{"formula": "In2GaAl2Sb5", "sg": "Cm", "xc": "r²SCAN", "remark": "doubtful: it includes the strain energy of another functional's geometry", "formation energy referenced to the Imm2 phases of In3Al2Sb5 and Ga3Al2Sb5 [meV per atom]": 3.711}